Simulation summary

At the HSE06 level, In on the C site (In(C)) in zincblende silicon carbide shows a nearest-neighbor In-Si distance (charge state +1) of 2.30 Å, an In off-site displacement, q = +1 of 0.06 Å, a nearest-neighbor In-Si distance (charge state 0) of 2.28 Å, an In off-site displacement, q = 0 of 0.06 Å, a nearest-neighbor In-Si distance (charge state -1) of 2.27 Å and an In off-site displacement, q = -1 of 0.01 Å.